Computed values

1. Hf2MoPtSi2 (space group Pmn21, No. 31), (010) surface, 13.4 Å film: r²SCAN work function 4.72 eV
2. β-TaNO (space group P21/c), (110) surface, 10.5 Å film: HLE17 conduction band minimum below the vacuum level 4.90 eV
3. YPdGa2 (space group Cmcm, No. 63), (010) surface, 10.0 Å film: r²SCAN average distance from each atom to its closest neighbor 2.672 Å, film thickness (nucleus to nucleus) 8.034 Å, separation of the closest pair of atoms 2.536 Å
4. Co2Al5 (space group P63/mmc, No. 194), Pb at the Co position (Pb_Co) (12-fold site), 1 in 8: HISS density of states within about 0.4 eV of the Fermi energy 0.269 states/eV per atom
5. matlockite-type BiOCl, two-dimensional (2D) nanosheet, 2 layers: r2SCAN+D3(BJ) average distance from each atom to its closest neighbor 2.561 Å, height difference Δz between the highest and lowest atoms 12.75 Å, mean interlayer distance 7.464 Å
6. MgPbSe2 (space group R3m, No. 160), (11-20) surface, 6.0 Å film: mBEEF computed smallest direct gap 2.016 eV
7. NiSiP2 (space group P3m1), (11-20) surface, 8.6 Å film: HSE03 density of states within about 0.2 eV of the Fermi energy 0.259 states/eV per atom
8. Pt5Al (space group C2/m), (110) surface, 10.9 Å film: HISS work function 5.19 eV
9. Nb4ZnC2P (space group P-6m2, No. 187): MS-B86bl density of states within about 0.4 eV of the Fermi energy 0.320 states/eV per atom
10. Sc3NbO (space group R-3m), Bi substituting for Nb, 1 in 7: HSE density of states within about 0.4 eV of the Fermi energy 0.599 states/eV per atom
11. Ga2AsSb (space group Pmn21), (100) surface, 10.4 Å film: GGA-PBEsol ionisation energy 4.73 eV
12. TiS3 (space group P21/m, No. 11), Cr at the Ti position (Cr_Ti), 1 in 8: rSCAN computed largest energy gap near the Fermi level 0.548 eV, computed energy gap between occupied and unoccupied states 0.548 eV; vs expt.: undoped TiS3 (P21/m): band gap = 1.3 eV
13. Nb2CSe2 (space group P-3m1), N substituting for C, 25% N: r²SCAN density of states within about 0.4 eV of the Fermi energy 0.241 states/eV per atom
14. SnGeTe3 (space group P-31m, No. 162), two-dimensional (2D) nanosheet, 3 layers: r2SCAN+rVV10 computed electronic band gap 0.00 eV
15. Ag4Hg2Ge2PS7 (space group Imm2, No. 44), close pair: r²SCAN computed energy gap between occupied and unoccupied states 0.000 eV
16. La3Mn2N5 (space group Immm), (010) surface, 7.5 Å film: HSE (remark: not the ground state) work function 2.82 eV